| Crystal | Symmetry | Method | Result |
|---|---|---|---|
| rhombohedral AgBa2N | #160 | r2SCAN+rVV10 shifted to the HSE06 gap | calculated E_onset − E_g 0.22 eV; threshold energy for direct absorption of 10 per micrometer 1.31 eV; direct absorption coefficient at 589 nm 32 per μm; photovoltaic efficiency limit of a 0.5 μm film from direct optical transitions 22.5 % |
| tetragonal AuNi2Sc | #123 | DFT (r2SCAN) | elastic constant C11 242 GPa; elastic constant C12 121 GPa; elastic constant C13 125 GPa; elastic constant C33 225 GPa; elastic constant C44 90.6 GPa; elastic constant C66 79.7 GPa |
| monoclinic Y2NICl2 | #12 | r2SCAN+rVV10 shifted to the HSE06 gap | refractive index at 589 nm at 8° to the c axis 2.07; RI at 589 nm (along b) 2.08; refractive index (589 nm, nearly ⊥ bc plane) 2.11 |
| monoclinic La6Sb3P2Te | #12 | r2SCAN+rVV10 | real permittivity ε′ at 633 nm 8.3; imaginary part of the relative permittivity at 633 nm 7.9 |
| triclinic InHg2TlCl4 | #1 | r2SCAN+rVV10 shifted to the HSE06 gap | calculated E_onset − E_g 0.39 eV; threshold energy for direct absorption of 10 per micrometer 2.94 eV; direct absorption coefficient at 589 nm 1.6 per μm; photovoltaic efficiency limit of a 0.5 μm film from direct optical transitions 16.5 % |
| orthorhombic Ag5RhMg6 | #71 | DFT (r2SCAN) | 4d-projected electron count per Rh site in the occupied bands 9.0; centroid of the occupied Rh 4d PDOS (E_F = 0) -1.96 eV; 4d-projected electron count per Ag site in the occupied bands 9.9; centroid of the occupied Ag 4d PDOS (E_F = 0) -5.39 eV |
| LiLa2CrO6 | P-1 | r2SCAN+U | 2p-projected electron count per O site in the occupied bands 4.8; oxygen 2p band centre (filled states only, valence band top at zero) -3.35 eV |
| MnNiRhIn | F-43m | DFT (r2SCAN) | on-site magnetic moment m_Mn 3.94 μB; on-site magnetic moment m_Ni 0.70 μB; on-site magnetic moment m_Rh 0.47 μB |
| orthorhombic GaZn4Cu3 | #51 | DFT (r2SCAN) | real permittivity ε′ at 633 nm -13; imaginary part of the relative permittivity at 633 nm 30 |
| cubic SnCu5 | #216 | DFT (r2SCAN) | mean Cu Bader volume 12.4 Å3; mean Sn Bader volume 18.3 Å3 |
| orthorhombic TlYb2 | #62 | DFT (r2SCAN) | bulk modulus K 36 GPa |
| tetragonal MnCaSb2 | #129 | r2SCAN+rVV10 | normalized volume derivative of the magnetic moment, (V/M)(dM/dV) 0.22; incompressibility K 43.0 GPa |